Simulation summary

formula	symmetry	system	functional	remark	result	experiment
CsKZn2As2	P-3m1, #164	(11-20) surface, 10.5 Å film	r²SCAN	-	surface energy 0.42 J/m2	-
MgCd3STe3	P3m1, #156	(11-20) surface, 8.9 Å film	PET-MAD-S 1.6 (machine-learned potential)	-	surface energy 0.22 J/m2	-
Ga6Te2Se3S	Cm, #8	ultrathin sheet, 1 layer	rev-vdW-DF2	doubtful	ionization energy 5.70 eV	-
HfTaSi2C4	P3m1, #156	(11-20) surface, 6.5 Å film	r2SCAN+SOC	-	ionization energy 3.99 eV	-
Mo3Se3I	R-3	neutral Mo interstitial, 28-atom cell, from the pure elements	OFR2	doubtful: it includes the strain energy of another functional's geometry	formation energy 1.62 eV	-
PuGe3	Pm-3m, #221	(111) surface, 9.7 Å film	PBEsol+D3(BJ)	not the ground state	work function 3.93 eV	-
Ti4Ir3	P-1, #2	neutral V_Ir defect (site 3 of 3), 28-atom cell	r²SCAN	-	mean outward shift of the defect site's first shell of neighbours -0.034 Å; largest shift of a host atom 0.196 Å	-
W3MoSe3Te5	Cm, #8	-	HSE	-	calculated widest gap near the Fermi level 1.196 eV; calculated gap between filled and empty levels 1.196 eV	-
cubic perovskite barium metastannate	-	W_Sn defect, 1 in 8	r2SCAN+rVV10	-	calculated widest gap near the Fermi level 1.750 eV; calculated gap between filled and empty levels 0.000 eV	undoped BaSnO3 (perovskite, Pm-3m): band gap = 3.1 eV
Mo2Ir3B5	Imm2, #44	neutral C_i defect, 50-atom cell, from the pure elements	GGA-PBEsol	-	formation energy 3.21 eV	-
Y5Ge6	Cmmm	Sb substituting for Ge (9-fold site), 1 in 18	r²SCAN	-	lattice constant a 4.015 Å; lattice constant b 29.18 Å; lattice constant c 4.255 Å; mean distance from the doped site to its 9 nearest neighbours 3.052 Å; change in volume per atom 1.459 %	-
CaYO2Cl	C2/m, #12	-	TM	doubtful: it includes the strain energy of another functional's geometry	formation energy -3.18 eV/atom	-